Task: estimate the a calculation of effective masses (r2SCAN on HSE06's structure, without spin-orbit coupling) result for CuGa2Si2As5 (P1, triclinic).
Answer: mh* along the lightest direction 0.17 m_e, highest hole effective mass in any crystal direction 1.88 m_e, splitting between the top two valence bands at the VBM 0.09 eV, smallest vertical gap to the next band up among states near the conduction band edge 0.73 eV, minimum VB1–VB2 splitting over states near the VBM 0.02 eV and abs(Ec↑ − Ec↓) 0.00 eV

Q: What does DFT (r2SCAN) give for Tl4OBr2 (P21/m, monoclinic)?
A: The mh* along the lightest direction is 0.31 m_e, the highest hole effective mass in any crystal direction is 2.44 m_e, the hole DOS mass is 0.79 m_e, the splitting between the top two valence bands at the VBM is 0.81 eV, the minimum VB1–VB2 splitting over states near the VBM is 0.61 eV and the splitting between the spin-up and spin-down valence band maxima is 0.00 eV.

Q: What does a calculation of effective masses (r2SCAN on HSE06's structure, without spin-orbit coupling) give for RbH (Cmcm)?
A: The mh* along the lightest direction is 0.93 m_e, the highest hole effective mass in any crystal direction is 6.87 m_e, the splitting between the top two valence bands at the VBM is 0.52 eV, the smallest vertical gap to the next band up among states near the conduction band edge is 0.00 eV and the minimum VB1–VB2 splitting over states near the VBM is 0.35 eV.

Task: estimate the a calculation of effective masses (r2SCAN on HSE06's structure, without spin-orbit coupling) result for YInSb2O8 (P2/c, monoclinic).
Answer: mh* along the lightest direction 3.82 m_e, highest hole effective mass in any crystal direction 23.22 m_e, splitting between the top two valence bands at the VBM 0.27 eV, smallest vertical gap to the next band up among states near the conduction band edge 1.77 eV, minimum VB1–VB2 splitting over states near the VBM 0.03 eV and abs(Ec↑ − Ec↓) 0.00 eV

Q: What does a calculation of effective masses (r2SCAN on HSE06's structure, without spin-orbit coupling) give for Sr2CaWO6 (I4/m, tetragonal)?
A: The mh* along the lightest direction is 3.61 m_e, the highest hole effective mass in any crystal direction is 14.77 m_e, the splitting between the top two valence bands at the VBM is 0.29 eV, the smallest vertical gap to the next band up among states near the conduction band edge is 0.66 eV and the minimum VB1–VB2 splitting over states near the VBM is 0.01 eV.

Task: estimate the a calculation of effective masses (r2SCAN on HSE06's structure, without spin-orbit coupling) result for CuInGe2P4 (I-4, tetragonal).
Answer: mh* along the lightest direction 0.29 m_e, highest hole effective mass in any crystal direction 0.44 m_e, splitting between the top two valence bands at the VBM 0.14 eV, smallest vertical gap to the next band up among states near the conduction band edge 0.13 eV, minimum VB1–VB2 splitting over states near the VBM 0.06 eV and abs(Ec↑ − Ec↓) 0.00 eV

Task: estimate the r2SCAN+rVV10 result for YP12I3 (P-1, triclinic).
Answer: mh* along the lightest direction 0.13 m_e, hole DOS mass 1.23 m_e, splitting between the top two valence bands at the VBM 0.76 eV, minimum VB1–VB2 splitting over states near the VBM 0.64 eV, splitting between the spin-up and spin-down valence band maxima 0.00 eV and averaged effective mass of the heavier carrier type (electron or hole) 0.38 m_e

Q: What does a calculation of effective masses (r2SCAN on HSE06+D3's structure, without spin-orbit coupling) give for MgGeSb2I4 (P3m1, trigonal)?
A: The mh* along the lightest direction is 1.00 m_e, the highest hole effective mass in any crystal direction is 1.53 m_e, the splitting between the top two valence bands at the VBM is 0.67 eV, the smallest vertical gap to the next band up among states near the conduction band edge is 0.18 eV and the minimum VB1–VB2 splitting over states near the VBM is 0.59 eV.

Q: What does a calculation of effective masses (r2SCAN on HSE06+D3's structure, without spin-orbit coupling) give for TlGaSe2 (I4/mcm)?
A: The mh* along the lightest direction is 0.35 m_e, the highest hole effective mass in any crystal direction is 4.75 m_e, the splitting between the top two valence bands at the VBM is 0.96 eV, the smallest vertical gap to the next band up among states near the conduction band edge is 1.81 eV, the minimum VB1–VB2 splitting over states near the VBM is 0.91 eV and the r2SCAN mean effective mass m* of the heavier carrier type is 0.51 m_e.

Task: estimate the a calculation of effective masses (r2SCAN on HSE06's structure, without spin-orbit coupling) result for double perovskite Ba2LuNbO6.
Answer: mh* along the lightest direction 1.91 m_e, highest hole effective mass in any crystal direction 1.91 m_e, splitting between the top two valence bands at the VBM 0.03 eV, smallest vertical gap to the next band up among states near the conduction band edge 0.00 eV, minimum VB1–VB2 splitting over states near the VBM 0.00 eV and r2SCAN mean effective mass m* of the heavier carrier type 1.91 m_e

Task: estimate the r2SCAN+D4 result for Zr2COI2 (P2/c, monoclinic).
Answer: mh* along the lightest direction 0.40 m_e, highest hole effective mass in any crystal direction 4.06 m_e, splitting between the top two valence bands at the VBM 0.44 eV and electron effective mass averaged in the layer plane 0.45 m_e

Task: estimate the a calculation of effective masses (r2SCAN on HSE06+D3's structure, without spin-orbit coupling) result for mercury indium selenide (P21/m, monoclinic).
Answer: mh* along the lightest direction 0.18 m_e, highest hole effective mass in any crystal direction 12.58 m_e, splitting between the top two valence bands at the VBM 0.28 eV, smallest vertical gap to the next band up among states near the conduction band edge 0.74 eV and minimum VB1–VB2 splitting over states near the VBM 0.18 eV

Task: estimate the a calculation of effective masses (r2SCAN on HSE06's structure, without spin-orbit coupling) result for Tl2CdO2 (P-3m1, trigonal).
Answer: mh* along the lightest direction 0.70 m_e, highest hole effective mass in any crystal direction 0.75 m_e, splitting between the top two valence bands at the VBM 1.09 eV, smallest vertical gap to the next band up among states near the conduction band edge 3.03 eV, minimum VB1–VB2 splitting over states near the VBM 0.78 eV and r2SCAN mean effective mass m* of the heavier carrier type 0.73 m_e

Task: estimate the a calculation of effective masses (r2SCAN on HSE06+D3's structure, without spin-orbit coupling) result for TlSbI4 (P21).
Answer: mh* along the lightest direction 1.30 m_e, highest hole effective mass in any crystal direction 3.41 m_e, splitting between the top two valence bands at the VBM 0.21 eV, smallest vertical gap to the next band up among states near the conduction band edge 0.00 eV, minimum VB1–VB2 splitting over states near the VBM 0.01 eV and abs(Ec↑ − Ec↓) 0.00 eV

Task: estimate the a calculation of effective masses (r2SCAN on HSE06's structure, without spin-orbit coupling) result for AcAlO3 (Pm-3m, cubic).
Answer: mh* along the lightest direction 1.46 m_e, highest hole effective mass in any crystal direction 1.46 m_e, splitting between the top two valence bands at the VBM 0.00 eV, smallest vertical gap to the next band up among states near the conduction band edge 0.00 eV and minimum VB1–VB2 splitting over states near the VBM 0.00 eV

Task: estimate the a calculation of effective masses (r2SCAN on HSE06's structure, without spin-orbit coupling) result for CdZnGe2O6 (R3, rhombohedral).
Answer: mh* along the lightest direction 2.49 m_e, highest hole effective mass in any crystal direction 6.12 m_e, splitting between the top two valence bands at the VBM 0.20 eV, smallest vertical gap to the next band up among states near the conduction band edge 3.85 eV and minimum VB1–VB2 splitting over states near the VBM 0.03 eV